First-principles data

1. BaZn2GeAl (I4mm): HSE E_f -0.35 eV per atom
2. Rb2InAlS4 (P2/m): r²SCAN average volume per atom 23.6 Å³/atom